Calculated properties

Within r2SCAN, anti-CdI2-type Ti2O (P-3m1) is found to have a highest zone-centre vibrational wavenumber excluding the longitudinal-optical (LO) shift of 498 cm⁻¹.

Ta2V2C3 (C2/m) was studied in r2SCAN, where its highest zone-centre vibrational wavenumber excluding the longitudinal-optical (LO) shift equals 733 cm⁻¹.